monoclinic K1 Na1 O2 Tl2 in #8 | WC (remark: doubtful: it includes the strain energy of another functional's geometry) | formation energy per atom: -1.00 eV atom⁻¹
CrRu5Al4 in P4/mmm | AM05 (remark: doubtful: it includes the strain energy of another functional's geometry) | formation energy per atom: -0.47 eV atom⁻¹
Ag3Cd2HgP3S12 in C2 | HSE06 hybrid DFT | formation energy per atom: -0.37 eV atom⁻¹
tetragonal Pd2 Ti1 Zn1 in #139 | vdW-DF-C09 | formation energy per atom: -0.66 eV atom⁻¹
Ba2CaMgCd2P2As2 in Cm | r2SCAN meta-GGA | formation energy per atom: -1.00 eV atom⁻¹
Rb2K2LiAgAs2 in P-1 | r2SCAN meta-GGA | formation energy per atom: -0.54 eV atom⁻¹
Cr23C6 in Fm-3m | r²SCAN+rVV10 | formation energy per atom: 0.08 eV atom⁻¹ [measured: formation enthalpy = -87.2 kcal/mol (298 K)]
tetragonal Ge1 Hg1 Mg1 P4 Pb1 in #82 | r2SCAN meta-GGA | formation energy per atom: -0.10 eV atom⁻¹
rhombohedral yttrium iodide in #148 | r²SCAN+D3(BJ) | formation energy per atom: -1.92 eV atom⁻¹ [measured: formation enthalpy = -1.552 eV/atom (298 K)]
tetragonal B2 La2 N3 Ni2 Y1 in #139 | r²SCAN+rVV10 | formation energy per atom: -1.23 eV atom⁻¹
orthorhombic Cr3 Ga2 Mn1 in #38 | r2SCAN meta-GGA (remark: doubtful: a missing or small moment may come from starting with too little spin, or none) | formation energy per atom: 0.13 eV atom⁻¹
tetragonal Nb2 Si1 in #140 | HSE06 hybrid DFT (remark: doubtful: it includes the strain energy of another functional's geometry) | formation energy per atom: -0.69 eV atom⁻¹